Calculated properties

Formula & System & Theory & Remark & ¹⁷O NMR quadrupolar coupling parameter C_Q [MHz] & EFG asymmetry parameter η \\
\hline
underdense amorphous InGaZnO$_4$ of density 4.75 g/cm³ & O atom (neighbours In at 2.09 Å (which has 4 O), In at 2.10 Å (5 O), In at 2.14 Å (5 O); 2.46 Å from the defect) at an O vacancy holding one H (charge +1; as H on metal; the missing O was bonded to 3 In; nearest metals In at 1.9 Å, In at 2.1 Å, In at 2.1 Å, Zn at 3.2 Å and Zn at 3.4 Å) & HSE06 on r²SCAN geometries & such values missed their lab check; a learned potential made the glass & 4.49 & 0.41 \\